PBEsol gives an isolated W adatom on Cu(100) with 25% In in the top layer (remark: not checked against measurements; the adatom is metastable, as it's lower once it enters or rearranges the surface; it may sink or react before it hops; functionals disagree on its spin; the added element's arrangement is assumed) an adatom migration barrier for hopping in the most favourable direction of 0.645 eV and a surface exchange barrier of 0.100 eV.